* NbP (niobium phosphide) (I41md), suspended (112)-oriented film, 1.09 nm in thickness,, 10 atomic layers, unlike faces with the top one Nb-terminated, with 3.4 N atoms/nm² adsorbed in an ordered layer on the top face, 300 K, current along [1-10]: DFT (r2SCAN) (remark: not checked against measurements; magnetic here, unlike the bulk, perhaps spuriously; functionals differ widely on its moments) ballistic conductance per width (Fermi level shifted by -0.2 eV) 1.06 G₀/nm, ballistic conductance per width (Fermi level shifted by -0.1 eV) 1.60 G₀/nm, ballistic conductance per width (Fermi level shifted by +0.1 eV) 2.48 G₀/nm, ballistic conductance per width (Fermi level shifted by +0.2 eV) 3.21 G₀/nm